Computed values

BaCaTi$_{2}$O$_{6}$ in Imm2, uniaxial [100] strain of -2%
functional: GGA-PBE
volume: 13 A^3/atom

Al$_{3}$NPAs in Imm2
functional: GGA-PBEsol
remark: without LO-TO splitting
highest Γ-point phonon frequency: 508 cm-1